Computed values

Formula, Symmetry, Method, Remark, Hole mass (harmonic mean over directions) [m_e]
monoclinic Mg5ZnS6, "C2/m, No. 12", PBEsol, doubtful, 0.744